Compound  System  Functional  Remark  ¹⁴N HFC principal value A_ii (lowest in magnitude) [MHz]  ¹⁴N HFC principal value A_ii (second largest in magnitude) [MHz]  Largest-magnitude principal component of the nitrogen-14 hyperfine interaction [MHz]  Core-polarization contribution to the ¹⁴N isotropic hyperfine coupling constant [MHz]
w-aluminum nitride  Ge substituting for Al complexed with S substituting for N, charge -1, spin 1/2, about Cs symmetry, nucleus: N with 4 Al at 1.86 to 1.92 Å, 3.11 Å from the atom with the most spin, mean of 2 alike  HSE06  -  7.67  7.70  9.95  -0.49
wurtzite gallium(III) nitride  Cd substituting for Ga complexed with F substituting for N, charge 0, spin 1/2, about C1 symmetry, nucleus: N with 4 Ga at 1.93 to 1.95 Å, 1.94 Å from the atom with the most spin, the higher in isotropic coupling's size of 2 such  HSE06  this charge is never the stable one  31.2  31.5  41.6  -2.82